Calculated properties

formula	system	functional	shortest centre–ligand Si–C bond distance [Å]	longest centre–ligand distance r$_{max}$(Si–C) [Å]	θ$_{min}$(C–Si–C) [deg]	maximum C–Si–C valence angle [deg]
gaseous SiMe3(iPr)⁺	doublet, cation of: isopropyltrimethylsilane	ωB97X-D3(BJ)	1.842	2.226	101	116